Simulation summary

1. In on Hf's site near the interface of amorphous HfO2 on amorphous InGaZn4O7, 6.0 Å into the amorphous HfO2 from interface 2, at a site bonded to 6 O: HISS (remark: one site in one model; shallow levels aren't counted) stable defect charge at E_F − E_V = 0, with E_V that of a-InGaZn4O7 1 e, defect charge state with the Fermi level at the conduction band edge of amorphous InGaZn4O7 -1 e
2. interstitial F near the a-Al2O3/a-InGaZn4O7 interface, 3.7 Å into the amorphous Al2O3 from interface 1, bonded to 1 Al at charge +1, bonded to 2 Al at charge -1: HSE (remark: one site in one model; shallow levels aren't counted; includes a wider rearrangement of the stack; the defect moves or rebonds away from this site; its depth differs with its charge) stable defect charge at E_F − E_V = 0, with E_V that of a-InGaZn4O7 1 e, defect charge state with the Fermi level at the conduction band edge of amorphous InGaZn4O7 -1 e